Compound & Case & Method & Remark & ω_harm (intensity-weighted mean) [cm^-1] \\
\hline
amorphous SiO2 with 4.1 OH per nm² & band of the umbrella of CH3 bonded to N (2 modes per cell) at the reacting site before the step (O)2Hf(NEtMe)2* + H2O → (O)2Hf(NEtMe)(OH)* + HNEtMe (earlier: Hf(NEtMe)4 binds at O-H and loses NEtMe as HNEtMe, then the grafted group loses NEtMe as HNEtMe to another O-H), 1.5 nm² cell & rev-vdW-DF2 & such values missed their lab check in r2SCAN+rVV10; one small patch, and a learned potential made the glass & 1398 \\
(2×1)-reconstructed Si(100) surface with each dimer atom capped by a single H & band of the bend of SiH bonded to three Si (8 modes per cell) at the reacting site after the step Si-H* + Ru(EtCp)(dmpd) → Si-Ru(EtCp)* + Hdmpd (dmpd = 2,4-dimethylpentadienyl), 1.2 nm² cell & DFT (PBEsol) & the product may have lower forms & 587 \\